1. amorphous Fe–B (71 at.% Fe and 29 at.% B): DFT-r2SCAN (remark: a learned potential made the glass) harmonic heat capacity (500 K) 0.540 J/(g K), harmonic heat capacity (600 K) 0.552 J/(g K)
2. amorphous Si0.323B0.452N0.226:H (7 at.% H, ρ = 2.657 g/cm³): r2SCAN+rVV10 (remark: a learned potential made the glass) harmonic heat capacity (100 K) 0.206 J/(g K), harmonic heat capacity (150 K) 0.390 J/(g K), harmonic heat capacity (200 K) 0.565 J/(g K), harmonic heat capacity (250 K) 0.720 J/(g K), harmonic heat capacity (300 K) 0.852 J/(g K), harmonic heat capacity (400 K) 1.05 J/(g K)
3. amorphous ZrYTiOx (Zr:Y:Ti = 59:21:20): r2SCAN+rVV10 (remark: a learned potential made the glass) harmonic heat capacity (100 K) 0.187 J/(g K), harmonic heat capacity (150 K) 0.296 J/(g K), harmonic heat capacity (200 K) 0.381 J/(g K), harmonic heat capacity (250 K) 0.443 J/(g K), harmonic heat capacity (300 K) 0.488 J/(g K), harmonic heat capacity (400 K) 0.544 J/(g K)
4. amorphous Fe50Co40B10: DFT-r2SCAN (remark: a learned potential made the glass; some cells are partly ordered) harmonic heat capacity (100 K) 0.235 J/(g K), harmonic heat capacity (150 K) 0.325 J/(g K), harmonic heat capacity (200 K) 0.375 J/(g K), harmonic heat capacity (250 K) 0.405 J/(g K), harmonic heat capacity (300 K) 0.423 J/(g K), harmonic heat capacity (400 K) 0.444 J/(g K)
5. amorphous AlSiBSrOx (Al:Si:B:Sr = 57:20:16:7): r2SCAN+rVV10 (remark: a learned potential made the glass) harmonic heat capacity (500 K) 0.954 J/(g K), harmonic heat capacity (600 K) 1.01 J/(g K)
6. amorphous Ge5Te79Se16: r2SCAN+rVV10 (remark: a learned potential made the glass) harmonic heat capacity (500 K) 0.211 J/(g K), harmonic heat capacity (600 K) 0.212 J/(g K)
7. amorphous Si0.318C0.565N0.118:H (15 at.% H, ρ = 2.221 g/cm³): r2SCAN+rVV10 (remark: a learned potential made the glass) harmonic heat capacity (100 K) 0.196 J/(g K), harmonic heat capacity (150 K) 0.369 J/(g K), harmonic heat capacity (200 K) 0.536 J/(g K), harmonic heat capacity (250 K) 0.686 J/(g K), harmonic heat capacity (300 K) 0.816 J/(g K), harmonic heat capacity (400 K) 1.02 J/(g K)
8. amorphous titanium niobium lead oxide (Nb/(Ti+Nb+Pb) = 0.09, Pb/(Ti+Nb+Pb) = 0.06): r2SCAN+rVV10 (remark: a learned potential made the glass) harmonic heat capacity (100 K) 0.218 J/(g K), harmonic heat capacity (150 K) 0.348 J/(g K), harmonic heat capacity (200 K) 0.451 J/(g K), harmonic heat capacity (250 K) 0.529 J/(g K), harmonic heat capacity (300 K) 0.587 J/(g K), harmonic heat capacity (400 K) 0.661 J/(g K)
9. amorphous SiLaMgOx (Si:La:Mg = 55:36:9): r2SCAN+rVV10 (remark: a learned potential made the glass) harmonic heat capacity (500 K) 0.602 J/(g K), harmonic heat capacity (600 K) 0.631 J/(g K)
10. amorphous Zn75Hf25 oxide: r2SCAN+rVV10 (remark: a learned potential made the glass) harmonic heat capacity (500 K) 0.451 J/(g K), harmonic heat capacity (600 K) 0.463 J/(g K)
11. amorphous B-Y-Si-Al-O-N (cation ratio B:Y:Si:Al = 34:30:19:17, N/(N+O) = 0.05): r2SCAN+rVV10 (remark: a learned potential made the glass) harmonic heat capacity (100 K) 0.231 J/(g K), harmonic heat capacity (150 K) 0.358 J/(g K), harmonic heat capacity (200 K) 0.461 J/(g K), harmonic heat capacity (250 K) 0.546 J/(g K), harmonic heat capacity (300 K) 0.615 J/(g K), harmonic heat capacity (400 K) 0.717 J/(g K)
12. amorphous Si–N–O (68 at.% Si, 24 at.% N and 8 at.% O, ρ = 2.502 g/cm³): r2SCAN+rVV10 (remark: a learned potential made the glass) harmonic heat capacity (100 K) 0.248 J/(g K), harmonic heat capacity (150 K) 0.414 J/(g K), harmonic heat capacity (200 K) 0.546 J/(g K), harmonic heat capacity (250 K) 0.648 J/(g K), harmonic heat capacity (300 K) 0.726 J/(g K), harmonic heat capacity (400 K) 0.832 J/(g K)
13. amorphous In57Mg30Al13 oxide: r2SCAN+rVV10 (remark: a learned potential made the glass) harmonic heat capacity (500 K) 0.536 J/(g K), harmonic heat capacity (600 K) 0.554 J/(g K)
14. amorphous HfSiMgOx (Hf:Si:Mg = 57:24:19): r2SCAN+rVV10 (remark: a learned potential made the glass) harmonic heat capacity (500 K) 0.426 J/(g K), harmonic heat capacity (600 K) 0.444 J/(g K)
15. amorphous TaIr (atomic ratio Ta:Ir = 50:50): DFT-r2SCAN (remark: a learned potential made the glass; some cells are partly ordered) harmonic heat capacity (100 K) 0.101 J/(g K), harmonic heat capacity (150 K) 0.117 J/(g K), harmonic heat capacity (200 K) 0.124 J/(g K), harmonic heat capacity (250 K) 0.127 J/(g K), harmonic heat capacity (300 K) 0.129 J/(g K), harmonic heat capacity (400 K) 0.131 J/(g K)
16. amorphous Si-Mg-O-N (cation ratio Si:Mg = 78:22, N/(N+O) = 0.78): r2SCAN+rVV10 (remark: a learned potential made the glass) harmonic heat capacity (100 K) 0.196 J/(g K), harmonic heat capacity (150 K) 0.357 J/(g K), harmonic heat capacity (200 K) 0.501 J/(g K), harmonic heat capacity (250 K) 0.625 J/(g K), harmonic heat capacity (300 K) 0.729 J/(g K), harmonic heat capacity (400 K) 0.881 J/(g K)